Relaxed structures from a DFT study of Al on Y's site next to Hf on Y's site in Y2O3 (Ia-3)

They can include metastable forms, forms that only their symmetry keeps from distorting, and reference structures, such as a clean host or a free molecule. Many lattices were held, and may come from another functional. Learned potentials proposed many of the starting structures, and made any amorphous part.

A supercell with the defect (1 Al, 1 Hf, 48 O and 30 Y atoms, charge -1), relaxed in r2SCAN:
80
Lattice="0 10.6089 0 0 0 -10.6089 -10.6089 0 0" pbc="T T T"
Y -2.629 2.3 -10.572
Y -5.307 5.357 -10.591
Hf -0.053 10.589 -10.598
O -3.789 3.945 -9.551
O -9.103 6.73 -9.586
O -1.479 9.273 -9.622
O -6.776 1.395 -9.472
O -6.41 9.128 -9.298
O -1.034 1.394 -9.225
O -9.571 3.849 -9.215
O -4.219 6.838 -9.238
O -9.324 9.674 -9.164
O -3.937 1.054 -9.108
O -6.668 4.26 -9.133
O -1.362 6.37 -9.131
Y -5.303 2.674 -8.274
Y 0.001 7.959 -8.306
Y -7.638 0.017 -7.953
Y -8.307 5.291 -7.979
Y -2.968 5.317 -7.953
Y -2.304 10.596 -7.94
Y -10.585 2.635 -7.632
Y -5.329 7.95 -7.649
O -9.235 1.038 -6.788
O -1.358 4.254 -6.799
O -6.668 6.327 -6.828
O -3.936 9.534 -6.832
O -6.346 1.49 -6.664
O -4.235 3.813 -6.674
O -9.576 6.764 -6.71
O -1.071 9.102 -6.71
O -1.516 1.379 -6.368
O -3.818 6.677 -6.36
O -6.799 9.216 -6.396
O -9.094 3.906 -6.347
Y -5.284 10.584 -5.355
Y -7.991 2.271 -5.262
Y -2.635 2.988 -5.289
Y -10.586 5.276 -5.276
Y -5.304 5.289 -5.311
Y -7.981 7.61 -5.31
Y -2.64 8.281 -5.314
Y -10.578 0.004 -5.235
O -9.272 9.087 -4.447
O -3.82 1.373 -4.251
O -1.483 6.676 -4.266
O -6.786 3.884 -4.248
O -6.666 0.901 -3.869
O -9.621 1.57 -3.945
O -1.046 3.79 -3.891
O -6.338 6.774 -3.942
O -4.264 9.101 -3.943
O -3.924 4.267 -3.804
O -9.222 6.324 -3.79
O -1.422 9.569 -3.813
Y -10.585 8.023 -3.007
Y -5.303 2.672 -2.944
Y -7.595 5.3 -2.652
Y -3.018 10.587 -2.651
Y -2.281 5.286 -2.647
Al -7.382 0.544 -2.296
Y -5.326 7.95 -2.338
Y -10.559 2.554 -2.245
O -6.786 9.6 -1.647
O -9.189 4.213 -1.509
O -3.924 6.373 -1.507
O -1.366 0.871 -1.391
O -4.173 1.526 -1.369
O -6.245 3.949 -1.384
O -1.045 6.757 -1.391
O -9.847 9.149 -1.202
O -6.829 6.754 -1.052
O -1.468 3.878 -1.031
O -3.887 9.242 -1.045
O -9.5 1.487 -0.507
Y -7.881 2.917 -0.073
Y -8.048 8.376 -0.073
Y -5.336 0.08 0
Y -10.574 5.285 -0.018
Y -2.636 7.627 -0.04

A supercell with the defect (1 Al, 1 Hf, 48 O and 30 Y atoms, charge -1), relaxed in HSE06:
80
Lattice="0 10.6089 0 0 0 -10.6089 -10.6089 0 0" pbc="T T T"
Y -5.328 0.08 -10.601
Y -2.628 2.295 -10.572
Y -5.309 5.355 -10.591
Hf -0.048 10.588 -10.602
O -3.791 3.943 -9.551
O -9.108 6.73 -9.586
O -1.472 9.269 -9.617
O -6.769 1.394 -9.473
O -6.407 9.135 -9.291
O -1.036 1.39 -9.224
O -9.575 3.854 -9.212
O -4.224 6.834 -9.237
O -9.316 9.669 -9.165
O -3.934 1.056 -9.109
O -6.67 4.257 -9.135
O -1.366 6.37 -9.132
Y -5.303 2.675 -8.276
Y -0.001 7.957 -8.31
Y -7.631 0.02 -7.95
Y -8.311 5.29 -7.98
Y -2.975 5.317 -7.953
Y -2.298 10.596 -7.939
Y -10.586 2.636 -7.626
Y -5.326 7.952 -7.643
O -9.231 1.044 -6.788
O -1.363 4.254 -6.798
O -6.669 6.33 -6.828
O -3.934 9.537 -6.828
O -6.345 1.489 -6.664
O -4.239 3.818 -6.674
O -9.574 6.756 -6.715
O -1.074 9.103 -6.713
O -1.515 1.382 -6.37
O -3.82 6.679 -6.36
O -6.793 9.218 -6.393
O -9.099 3.907 -6.349
Y -5.282 10.585 -5.353
Y -7.992 2.274 -5.262
Y -2.637 2.991 -5.291
Y -10.589 5.279 -5.278
Y -5.305 5.293 -5.311
Y -7.985 7.604 -5.315
Y -2.638 8.286 -5.314
Y -10.577 0.007 -5.236
O -9.296 9.067 -4.473
O -1.481 6.68 -4.263
O -3.819 1.375 -4.248
O -6.782 3.886 -4.245
O -9.623 1.581 -3.954
O -6.659 0.906 -3.869
O -1.054 3.799 -3.896
O -6.342 6.774 -3.941
O -4.26 9.102 -3.942
O -3.924 4.268 -3.808
O -9.222 6.322 -3.793
O -1.422 9.571 -3.814
Y -10.588 8.023 -3.014
Y -5.298 2.681 -2.944
Y -7.596 5.302 -2.652
Y -3.021 10.586 -2.65
Y -2.279 5.287 -2.648
Al -7.357 0.547 -2.288
Y -5.324 7.948 -2.335
Y -10.559 2.558 -2.246
O -6.776 9.596 -1.639
O -9.191 4.212 -1.507
O -3.925 6.372 -1.501
O -1.367 0.866 -1.385
O -4.173 1.524 -1.367
O -6.254 3.952 -1.384
O -1.051 6.75 -1.39
O -9.846 9.14 -1.197
O -6.826 6.756 -1.052
O -1.468 3.875 -1.034
O -3.887 9.24 -1.046
O -9.504 1.487 -0.519
Y -7.884 2.915 -0.072
Y -8.045 8.376 -0.067
Y -10.578 5.284 -0.017
Y -2.637 7.621 -0.038

A supercell with the defect (1 Al, 1 Hf, 48 O and 30 Y atoms, charge -1), relaxed in PBEsol:
80
Lattice="0 10.6089 0 0 0 -10.6089 -10.6089 0 0" pbc="T T T"
Y -5.331 0.079 -10.607
Y -2.629 2.293 -10.574
Y -5.308 5.352 -10.592
Hf -0.05 10.585 -10.602
O -3.796 3.941 -9.551
O -9.113 6.728 -9.585
O -1.474 9.268 -9.615
O -6.768 1.395 -9.472
O -6.411 9.135 -9.291
O -1.035 1.394 -9.227
O -9.573 3.852 -9.213
O -4.221 6.827 -9.235
O -9.318 9.665 -9.163
O -3.933 1.058 -9.115
O -6.672 4.256 -9.136
O -1.367 6.371 -9.135
Y -5.302 2.673 -8.28
Y -0.003 7.958 -8.312
Y -7.628 0.018 -7.951
Y -8.315 5.29 -7.98
Y -2.978 5.316 -7.953
Y -2.297 10.598 -7.94
Y -10.587 2.636 -7.624
Y -5.326 7.951 -7.641
O -9.23 1.045 -6.784
O -1.364 4.254 -6.793
O -6.671 6.329 -6.824
O -3.932 9.534 -6.824
O -6.347 1.484 -6.666
O -4.236 3.82 -6.675
O -9.575 6.756 -6.716
O -1.075 9.11 -6.713
O -1.51 1.384 -6.374
O -9.104 3.906 -6.351
O -3.824 6.681 -6.362
O -6.789 9.215 -6.395
Y -5.284 10.586 -5.352
Y -7.99 2.273 -5.264
Y -2.636 2.995 -5.291
Y -10.59 5.278 -5.279
Y -5.304 5.293 -5.31
Y -7.984 7.599 -5.315
Y -2.639 8.29 -5.315
Y -10.578 0.007 -5.237
O -9.294 9.069 -4.473
O -1.476 6.681 -4.262
O -3.822 1.376 -4.25
O -6.779 3.888 -4.246
O -6.658 0.924 -3.868
O -9.615 1.572 -3.948
O -1.051 3.801 -3.894
O -6.342 6.772 -3.939
O -4.26 9.107 -3.94
O -3.921 4.268 -3.812
O -9.219 6.321 -3.8
O -1.421 9.57 -3.818
Y -10.588 8.019 -3.02
Y -5.298 2.675 -2.95
Y -7.591 5.3 -2.652
Y -3.023 10.586 -2.652
Y -2.276 5.287 -2.648
Al -7.393 0.556 -2.281
Y -5.323 7.949 -2.331
Y -10.556 2.558 -2.24
O -6.775 9.595 -1.632
O -9.189 4.21 -1.5
O -3.924 6.372 -1.498
O -1.364 0.876 -1.391
O -4.171 1.518 -1.37
O -6.256 3.946 -1.385
O -1.052 6.75 -1.391
O -9.843 9.137 -1.203
O -6.82 6.751 -1.051
O -1.464 3.876 -1.034
O -3.884 9.239 -1.048
O -9.488 1.483 -0.522
Y -7.882 2.927 -0.065
Y -8.045 8.375 -0.066
Y -10.579 5.285 -0.016
Y -2.638 7.618 -0.038

A supercell with the defect (1 Al, 1 Hf, 48 O and 30 Y atoms, charge -1), relaxed in RPBE:
80
Lattice="0 10.6089 0 0 0 -10.6089 -10.6089 0 0" pbc="T T T"
Y -2.633 2.302 -10.573
Y -5.308 5.364 -10.592
Hf -0.053 10.581 -10.607
O -3.785 3.95 -9.56
O -9.1 6.722 -9.588
O -1.494 9.272 -9.62
O -6.787 1.396 -9.473
O -6.408 9.125 -9.303
O -1.027 1.409 -9.23
O -9.575 3.834 -9.222
O -4.223 6.847 -9.243
O -3.942 1.05 -9.106
O -6.666 4.267 -9.13
O -1.363 6.365 -9.127
O -9.327 9.671 -9.148
Y -5.303 2.675 -8.276
Y -0.003 7.955 -8.303
Y -7.639 0.017 -7.952
Y -8.308 5.287 -7.981
Y -2.97 5.318 -7.954
Y -2.303 10.6 -7.937
Y -5.33 7.953 -7.653
Y -10.585 2.635 -7.628
O -9.236 1.035 -6.782
O -1.358 4.259 -6.807
O -6.666 6.322 -6.838
O -3.936 9.538 -6.839
O -6.341 1.499 -6.663
O -4.241 3.808 -6.673
O -9.581 6.769 -6.707
O -1.061 9.1 -6.702
O -1.516 1.376 -6.357
O -3.812 6.676 -6.357
O -6.805 9.219 -6.394
O -9.091 3.906 -6.341
Y -5.286 10.584 -5.354
Y -7.983 2.271 -5.261
Y -2.639 2.986 -5.289
Y -10.588 5.275 -5.278
Y -5.303 5.292 -5.311
Y -7.981 7.612 -5.31
Y -2.639 8.281 -5.314
Y -10.568 0 -5.222
O -9.252 9.094 -4.433
O -3.815 1.367 -4.259
O -6.793 3.891 -4.255
O -1.49 6.669 -4.271
O -6.668 0.899 -3.871
O -9.568 1.532 -3.897
O -1.035 3.772 -3.898
O -6.337 6.786 -3.946
O -4.267 9.093 -3.947
O -3.926 4.269 -3.8
O -9.226 6.317 -3.786
O -1.416 9.571 -3.804
Y -10.582 8.016 -3.009
Y -5.315 2.662 -2.943
Y -7.595 5.302 -2.655
Y -3.021 10.587 -2.655
Y -2.286 5.284 -2.647
Al -7.439 0.588 -2.286
Y -5.34 7.963 -2.337
Y -10.556 2.555 -2.248
O -6.822 9.612 -1.654
O -9.193 4.215 -1.516
O -3.931 6.376 -1.519
O -1.363 0.876 -1.407
O -4.174 1.535 -1.371
O -6.239 3.951 -1.385
O -1.046 6.76 -1.391
O -9.851 9.127 -1.206
O -1.476 3.882 -1.028
O -6.837 6.753 -1.047
O -3.891 9.248 -1.043
O -9.45 1.447 -0.552
Y -7.869 2.921 -0.084
Y -8.049 8.374 -0.072
Y -5.353 0.091 -0.016
Y -10.577 5.284 -0.017
Y -2.641 7.629 -0.046
